Calculated properties

compound & functional & remark & barrier height from the separately adsorbed reactants [eV] \\
\hline
surface reaction NH$_{3}$* + Cl* → NH$_{2}$* + HCl* on the Al-terminated Ni$_{2}$Al$_{3}$(10$\bar{1}$1) surface & optB88-vdW//rev-vdW-DF2 & the same calculation in rev-vdW-DF2 missed its lab check; a lower minimum lies just before the saddle & 1.60 \\
Ta(NH$_{2}$)I$_{3}$(a) + H(a) → Ta(NH$_{2}$)I$_{2}$(a) + HI(a) on an ε-TaN(10$\bar{1}$1) slab terminated by N atoms & r2SCAN+rVV10//rev-vdW-DF2 & the same calculation in rev-vdW-DF2 missed its lab check; the path's real top is probably higher; only an estimate, as no saddle converged & 2.23 \\